Ni2Fe (I4/mmm, #139)
functional: EAM (force field)
elastic stiffness coefficient c44: 241.4 GPa
Poisson's ratio νH in the Hill approximation: 0.284
longitudinal wave velocity of the polycrystalline aggregate: 7.125 km/s
shear sound speed (polycrystalline): 3.913 km/s
ΘD (elastic): 593.4 K